DFT (r2SCAN) run on Sc3Mg2In in P-3m1, (10-10) surface, ending in ScMg over ScIn finished: specific surface energy = 1.3 J/m2
r²SCAN+rVV10 with HSE06 band edges run on CsGaSe₃ in P2₁/c, Sb_Se center, site multiplicity 4, Wyckoff letter e, coordinates 0.05 0.68 0.86 (remark: further charges may be stable) finished: (+1/−1) defect level above the top of the valence band = 0.88 eV, (+1/−1) defect level below the bottom of the conduction band = 1.85 eV
hybrid DFT (HSE06) run on stannous sulfide in Pnma finished: calculated 1L band gap = 2.47 eV
DFT (r2SCAN) run on Sc₅Sn₃(0001) surface in P6₃/mcm, terminated by 2 Sc over Sc₃Sn₃ finished: work function Φ = 2.3 eV
hybrid DFT (HSE06) run on C2A in Fmmm, Oᵢ center (remark: further charges may be stable) finished: (0/−2) defect level above the top of the valence band = 2.32 eV, (0/−2) defect level below the bottom of the conduction band = 2.83 eV
r²SCAN with HSE06 band edges run on Sn₇GeO₁₆ in Immm, Sn_Ge center, at the defect's most favorable μ limit (remark: Its formation energy is below zero at every Fermi level, so either the crystal takes up this defect in bulk, or a competing phase that would limit it isn't listed) finished: ΔEf(q = 0) with the Fermi energy at the VBM = -0.34 eV
DFT (r2SCAN) run on kyanite (Al₂SiO₅) in P1̄, (001) facet, terminated by 2 O over Al and O, from the bulk band edges finished: ionization potential = 8.1 eV
r²SCAN with HSE06 band edges run on CuNb₃O₈ in P2₁/c, N_O center, site 4e, (x, y, z) = (0.35, 0.6, 0.54), μ limit with the lowest defect E_form finished: defect formation energy at mid-gap = 2.74 eV
r²SCAN+rVV10 run on Pb₂Cu(OH)₄Cl₂(102) surface in P4mm, terminated by Pb over 2 O, from the bulk band edges finished: electron affinity = 3.7 eV
r²SCAN+rVV10 with HSE06 band edges run on BiInTe₂ in R3m, Biᵢ center (remark: further charges may be stable; The perfect crystal gains by a distortion that a defect or a carrier set off in another calculation, so it is probably unstable at 0 K, and these numbers are for the undistorted form) finished: (+1/0) defect level above the top of the valence band = 0.15 eV, (+1/0) defect level below the bottom of the conduction band = 0.00 eV
DFT (r2SCAN) run on monoclinic tungstia(010) surface in P2₁/c, terminated by half a plane of O over half a plane of O and W₂O₃ finished: mean specific surface energy = 0.93 J/m2, offset of occupied surface levels above the VB edge = 0.22 eV, mean tensile surface stress averaged over in-plane directions = 1.4 N/m
DFT (r2SCAN) run on AgPtGaO₄(101) surface in Imma, terminated by half a plane of Ga over Ag finished: direction-averaged surface stress (tensile positive) = 0.3 N/m